Simulation summary

## Ag2SnBi (space group P4/mmm)
r2SCAN meta-GGA results
Ag 4d partial density of states at the Fermi level per eV per Ag atom: 0.053
Sn 5s partial density of states at the Fermi level per eV per Sn atom: 0.085
Sn 5p partial density of states at the Fermi level per eV per Sn atom: 0.46
Bi 6s partial density of states at the Fermi level per eV per Bi atom: 0.016
Bi 6p partial density of states at the Fermi level per eV per Bi atom: 0.62

## Ti5CrRu4 (space group P4/mmm)
r2SCAN meta-GGA results
net magnetization: 0.12 T
spin polarization of the density of states at the Fermi level: -50 %